Calculated properties

[GFN1-xTB (tight binding)] B₂AsP (P-4m2, no. 115): average volume per atom = 12.5 Å³/atom